LDA run on triclinic Cd2Cu2Ba2Te5 in P1, ordering with P1 symmetry, 59% of pairs unlike (remark: doubtful: it includes the strain energy of another functional's geometry) finished: formation energy from the elements = -0.70 eV per atom
rev-vdW-DF2 run on O1-nickel dioxide finished: elastic stiffness constant C33 = 39.53 GPa, elastic stiffness constant C44 = 11.06 GPa, isotropic Poisson ratio (VRH) = 0.245
r²SCAN run on cubic barium bismuthate in Pm-3m, 3 GPa (remark: doubtful: the cells may differ in a second way, such as a distortion that only some of them made, so their differences needn't come from the stated change) finished: electronic density of states near the Fermi level (within about 0.4 eV) = 0.130 states/eV per atom
mBJ run on monoclinic Ge2Sb2Se5 in Cm, +1.5% axial strain in the [100] direction (remark: doubtful: the cells may differ in a second way, such as a distortion that only some of them made, so their differences needn't come from the stated change) finished: calculated E_g (direct) = 0.253 eV
GGA-PBEsol run on ZrIrCo4 in F-43m, +0.5% uniaxial strain along [001] finished: calculated density = 11.52 g cm⁻³, average nearest-neighbour interatomic distance = 2.485 Å, min. Ir–1NN distance = 2.767 Å, longest Ir bond length in the first coordination shell = 2.897 Å, average transverse strain = -0.167 %
LDA run on cubic InNiPtMg in F-43m finished: cell volume per atom = 14.9 Å³ per atom
GGA-PBEsol run on tetragonal Pt6MnCr in P4/mmm finished: cell volume per atom = 14.4 Å³ per atom
GGA-PBEsol run on tetragonal Ni4Pd2FeMn in P4/mmm, +1% (001) biaxial strain, out-of-plane dimension fixed finished: electronic density of states near the Fermi level (within about 0.2 eV) = 0.706 states/eV per atom, spin polarization ratio near the Fermi energy = -40.75 %, highest spin moment of any atom = 3.475 Bohr magnetons, strain energy E_s = 2.701 meV/atom, mean in-plane stress (negative in compression) = 4.235 GPa